Calculated properties

Pb2SrTi3O9 [#38] (keeping the Ba2SrTi3O9 lattice) was studied in GGA-PBE, where its theoretical Eg (direct) equals 2.394 eV.